Task: estimate the EAM (force field) result for the (10-10) surface of Ti3Al in P63/mmc (14.8 Å film).
Answer: surface energy 1.36 J m-2

Task: estimate the DFT (PBEsol) result for a (10$\bar{1}$0)-oriented surface of hexagonal Ca$_3$PtAl$_3$Sn$_2$ in No. 189 (thickness t = 6.3 Å).
Answer: surface energy 0.97 J m-2

Task: estimate the HSE06 hybrid DFT result for the (110) surface of Ag3GeS4 in Pmn21 (10.2 Å film) (remark: doubtful: it includes the strain energy of another functional's geometry).
Answer: surface energy 0.13 J m-2

Task: estimate the EAM (force field) result for the (110) surface of CoNiCuAl in F-43m (7.9 Å film).
Answer: surface energy 1.41 J m-2

Task: estimate the HSE06 hybrid DFT result for a (0001)-oriented surface of rhombohedral Sc$_2$Hf$_2$Co$_3$ in No. 166 (thickness t = 14.0 Å) (remark: doubtful: it includes the strain energy of another functional's geometry).
Answer: surface energy 1.63 J m-2

Q: What does DFT (PBEsol) give for Heusler ErPd₂Sn(110) surface (9.4 Å film)?
A: The surface energy is 0.96 J m-2.

Task: estimate the r2SCAN meta-GGA result for a (10$\bar{1}$0)-oriented surface of trigonal IrNi$_2$Sb$_6$ in No. 162 (thickness t = 11.5 Å).
Answer: surface energy 0.94 J m-2

Task: estimate the r2SCAN meta-GGA result for a (100)-oriented surface of orthorhombic Mg$_2$Pd$_5$Al in No. 55 (thickness t = 5.4 Å).
Answer: surface energy 1.62 J m-2

Q: What does DFT (PBEsol) give for a (11$\bar{2}$0)-oriented surface of hexagonal Au$_2$SnBi in No. 187 (thickness t = 8.9 Å)?
A: The surface energy is 0.65 J m-2.

Task: estimate the PET-MAD-S 1.6 (machine-learned potential) result for NaLiZnSe₂ (110) in C2/m, no. 12 (7.6 Å film).
Answer: surface energy 0.56 J m-2

Task: estimate the PET-OMat-S (machine-learned potential) result for a (100)-oriented surface of tetragonal Mg$_2$ScCu in No. 139 (thickness t = 11.1 Å).
Answer: surface energy 0.98 J m-2

Task: estimate the r2SCAN meta-GGA result for a (001)-oriented surface of monoclinic InHBr in No. 12 (thickness t = 17.9 Å).
Answer: surface energy 0.08 J m-2

Task: estimate the DFT (PBEsol) result for the (100) surface of BaSrW2O8 in I-4m2 (7.8 Å film).
Answer: surface energy 0.28 J m-2

Q: What does HSE06 hybrid DFT give for a (110)-oriented surface of orthorhombic SnSTe in No. 74 (thickness t = 5.5 Å) (remark: doubtful: it includes the strain energy of another functional's geometry)?
A: The surface energy is 0.17 J m-2.

Q: What does DFT (PBEsol) give for a (110)-oriented surface of tetragonal BeCN$_2$ in No. 122 (thickness t = 10.9 Å)?
A: The surface energy is 0.31 J m-2.

Task: estimate the r²SCAN+D4+SOC result for a (10$\bar{1}$0)-oriented surface of rhombohedral AuBi$_2$Sb in No. 166 (thickness t = 7.4 Å) (remark: doubtful: it includes the strain energy of another functional's geometry).
Answer: surface energy 0.46 J m-2